Simulation summary

[rev-vdW-DF2] chd adsorbed on Ir(111) precovered with 5.8 CO per nm², 1.03 nm² cell, chd: 1,3-cyclohexadiene (remark: the layer rearranges into a higher form than its reference, and a lower one may exist): shortest C-Ir distance (adsorbate C, surface Ir) = 2.16 Å, longest C–C bond in the adsorbed species = 1.53 Å